Calculated properties

| compound | space group | system | method | remark | result |
|---|---|---|---|---|---|
| CsCl-type iron monosilicide | - | Bi_Si, 1 in 16 | DFT-r2SCAN | doubtful: the average over energy may be far from the value at the Fermi level itself, and can even change the other way | density of states within about 0.4 eV of the Fermi level 0.646 states/eV per atom |
| D022 VPt3 | I4/mmm | (100) surface, 5.8 Å film | vdW-DF-cx | - | density of states within about 0.2 eV of the Fermi level 1.111 states/eV per atom; spin polarisation near the Fermi level 40.39 %; largest spin moment on one atom 1.765 μB |
| calcium aluminum nitride (Ca4Al2N) | - | (110)-oriented slab, about 8 Å thick (on the ordered crystal's own axes), with Sr for the outermost Ca | DFT-PBEsol | - | mean distance to the nearest neighbour 2.427 Å; height between the outermost atoms 7.914 Å; distance from a replaced site to the nearest atom of the rest of the film 2.308 Å |
| intermetallic Co3Pd | - | (0001)-oriented slab, about 8 Å thick, with Cu for the outermost Pd | DFT-HSE06 | - | density of states within about 0.2 eV of the Fermi level 0.251 states/eV per atom; spin polarisation near the Fermi level -22.43 %; largest spin moment on one atom 2.203 μB |
| Sr3Li4Si2N6 | C2/m | C_N (7-fold site), 1 in 18 | DFT-r2SCAN | - | net spin moment of the cell 1 μB; largest spin moment on one atom 0.423 μB |
| Sc3Hf5N8 | R-3m | - | DFT-r2SCAN | - | lattice constant a 6.373 Å; lattice constant c 15.62 Å; density 10.33 g/cm³; mean distance to the nearest neighbour 2.245 Å; mean distance from Hf to its 6 nearest neighbours 2.244 Å |
| ordered In0.5Ga1.5NAs | R3m | - | DFT-r2SCAN | - | lattice constant a 3.650 Å; lattice constant c 37.13 Å |
| intermetallic TiVIn | I4mm | - | DFT-r2SCAN | - | Poisson's ratio (Hill average) 0.234; longitudinal speed of sound in a polycrystal 5.550 km/s; transverse speed of sound in a polycrystal 3.272 km/s; elastic Debye temperature 415.3 K |
| intermetallic Ca2Mg4Zn(0001) surface | R-3m | 14.8 Å film | PBEsol+D3(BJ) | - | work function 3.77 eV |
| intermetallic TaRh2(0 0 1) surface | Pnma | 4.1 Å film | DFT-r2SCAN | - | work function 4.23 eV |
| intermetallic Hf3Pd2Al7 | C2/m | V_Hf× (20-fold site), 36-atom cell | DFT-r2SCAN | - | mean outward shift of the defect site's first shell of neighbours 0.013 Å; largest shift of a host atom 0.043 Å |
| intermetallic TaVAl6 | P4/mmm | - | WC | - | density of states within about 0.4 eV of the Fermi level 0.242 states/eV per atom |
| Cd2ZnSeTe2 | P3m1 | Cl substituting for Se (next to 3 Cd and 1 Zn), 1 in 6 | SCAN0 | doubtful: a missing or small moment may come from starting with too little spin, or none | net spin moment of the cell 0.000 μB; largest spin moment on one atom 0.000 μB |
| ZrPd2Al5 | - | (100) film, about 10 Å thick (on the ordered crystal's own axes), with Cd for the outermost Al | DFT-HSE06 | - | work function 4.29 eV |
| intermetallic V2Ru3 | I4/mmm | - | MS0 | - | density of states within about 0.4 eV of the Fermi level 0.709 states/eV per atom |
| intermetallic Sr4Au3Bi | I4/mmm | - | OFR2 | - | density of states within about 0.4 eV of the Fermi level 0.508 states/eV per atom |
| cesium potassium cadmium phosphide (Cs2K2CdP2) | R-3m | (11-20) face, 5.8 Å film | DFT-HSE06 | - | surface energy 0.20 J/m2 |
| scandium hafnium platinum silicide (ScHfPt4Si2) | Amm2 | V_Hf×, 32-atom cell | DFT-r2SCAN | - | mean outward shift of the defect site's first shell of neighbours -0.013 Å; largest shift of a host atom 0.309 Å |
| intermetallic ScMoNi6 | Pmm2 | Cr_Mo, 1 in 4 | DFT-r2SCAN | - | lattice constant a 4.119 Å; lattice constant b 5.113 Å; lattice constant c 4.525 Å; mean distance from the doped site to its 12 nearest neighbours 2.549 Å; change in volume per atom -0.410 % |
| Zr2NbSi2 | P4/mbm | - | DFT-r2SCAN | - | elastic constant C33 241.0 GPa; elastic constant C44 127.8 GPa; Poisson's ratio (Hill average) 0.216; longitudinal speed of sound in a polycrystal 7.035 km/s; transverse speed of sound in a polycrystal 4.233 km/s; elastic Debye temperature 534.4 K |
| intermetallic Mg6AgAl | I4/mmm | - | EAM (force field) | doubtful: it relaxed to a cell whose proportions differ from the given one's by over 8% | volume 21.2 Å³/atom |
| potassium scandium selenide (KScSe2) | - | (11-20)-oriented slab, about 14 Å thick (on the ordered crystal's own axes), with Ag for the outermost K | DFT (LDA) | - | ionization energy 5.60 eV |
| rubidium indium sulfide (Rb4In2S5) | P-1 | Zn_In (site 2 of 2), 1 in 8 | DFT-r2SCAN | - | lattice constant a 7.726 Å; lattice constant b 9.292 Å; lattice constant c 10.81 Å; mean distance from the doped site to its 4 nearest neighbours 2.342 Å; change in volume per atom -0.841 % |
| orthorhombic lanthanum lutetium oxide | - | - | DFT-PBEsol | - | volume 14.4 Å³/atom |
| intermetallic SrAu6Ga4 | P-6m2 | V_Au× (4-fold site), 33-atom cell | DFT-r2SCAN | - | density of states within about 0.4 eV of the Fermi level 0.334 states/eV per atom |
| intermetallic Fe2Co5RuGa8 | I4/mmm | - | DFT-r2SCAN | - | volume 12.2 Å³/atom |
| ordered Cd0.8Hg0.2S0.2Te0.8(11-20) surface | R3m | 6.8 Å film | PET-OMAD-S (machine-learned potential) | - | surface energy 0.24 J/m2 |
| barium copper oxide (Ba2Cu2O3) | C2/m | (1 0 0) face, 12.9 Å film | DFT-HSE06 | - | surface energy 0.51 J/m2 |
| intermetallic Nb2In | I4/mmm | Cr_Nb, 1 in 18 | HSE12s | - | density of states within about 0.4 eV of the Fermi level 0.553 states/eV per atom |
| intermetallic LaPd7 | Fm-3m | Pd_La×, 32-atom cell | DFT-PBEsol | doubtful | density of states within about 0.4 eV of the Fermi level 1.284 states/eV per atom |
| TiSn2Te5Se | Cm | - | rev-vdW-DF2 | doubtful | lattice constant c 5.819 Å |
| Sr2Mn3As2O2 | I4/mmm | (100) surface, 3.9 Å film | DFT-PBEsol | - | net magnetic moment 1.23 μB/atom |